We ran MACE-MPA-0 (machine-learned potential) on Cu3Au3Sn2 [P-6m2, no. 187] ((10-10) biaxial strain, ε = -0.8%) and found that its volume is 17.5 A^3/atom. When Sc2InAlGaN5 [Cm, no. 8] ((001) biaxial strain, ε = +3%) is calculated with PBE, the m_e* is 0.56 m₀. We ran PBEsol on Ga5P4As [R3m, no. 160] and found that its computed E_g^dir is 1.278 eV. In experiments on GaP0.8As0.2 (alloy, F-43m), the smallest direct gap is 2.44 eV (polycrystal, 1e+17 carriers per cm³, 300 K, electroreflectance). We ran rVV10 on α-molybdenum trioxide [Pnma, no. 62] and found that its G_VRH is 43.28 GPa, its Young's modulus (Voigt–Reuss–Hill average) is 103.5 GPa and its polycrystalline Poisson's ratio ν (Hill average) is 0.196.